Simulation summary

compound & system & theory & remark & core-level C 1s binding-energy shift (relative to C bonded to 3 H and C in gaseous BuPO3H2) [eV] \\
\hline
amorphous SiO2 surface at a coverage of 4.1 OH per nm² & C atom (in a molecule with no bond to the surface; bonded to 3 H and C) of intact adsorbed BuPO3H2, coverage 0.69 per nm² & HSE06 ΔSCF on r2SCAN+rVV10 geometries & not checked against measurements; one small patch, and a learned potential made the glass; the surface is metastable, as it has a lower form & -0.86 \\